Computed values

Calculations on LiSr$_{2}$NI$_{2}$ in P$\bar{3}$m1, no. 164 with r²SCAN+rVV10 yield a ΔH$_{f}$ of -1.4 eV per atom.

With r²SCAN+rVV10, we obtain for KNaMg$_{2}$Cl$_{6}$ in R3, no. 146 a ΔH$_{f}$ of -2.2 eV per atom.

With r2SCAN, we obtain for RbTaO$_{3}$ in Pm$\bar{3}$m, no. 221 a ΔH$_{f}$ of -2.8 eV per atom.

Calculations on β-MoGe2 in I4/mmm with PBE yield a ΔH$_{f}$ of -0.1 eV per atom.

With PBEsol, we obtain for Rb$_{2}$RaH$_{4}$ in I$\bar{4}$2d, no. 122 a ΔH$_{f}$ of -0.3 eV per atom.

With r2SCAN, we obtain for Zr$_{4}$Pt$_{4}$Ga$_{2}$SbTe in I$\bar{4}$, no. 82 (spin-unpolarized) a ΔH$_{f}$ of -1.0 eV per atom.

Calculations on Sr2FeTiO6 in Fm-3m with r²SCAN+U yield a ΔH$_{f}$ of -2.8 eV per atom.

With r2SCAN, we obtain for Ba$_{3}$ZrO$_{5}$ in P4/mmm, no. 123 a ΔH$_{f}$ of -3.2 eV per atom.

Calculations on BaTiF$_{6}$ in R$\bar{3}$m, no. 166 with r2SCAN yield a ΔH$_{f}$ of -4.0 eV per atom.

With r²SCAN+rVV10, we obtain for WTc$_{2}$Si in Fm$\bar{3}$m, no. 225 a ΔH$_{f}$ of -0.3 eV per atom.

Calculations on CaPd$_{6}$Cd in Pmma, no. 51 with r2SCAN yield a ΔH$_{f}$ of -0.4 eV per atom.

With r2SCAN, we obtain for LaIrGa in Pnma, no. 62 a ΔH$_{f}$ of -0.9 eV per atom.